At the WC level, ordered Sn0.5Ge0.5Se [No. 31] ((010) plane strained biaxially by +0.8%) shows a hole mass (harmonic mean over directions) of 0.234 m_e.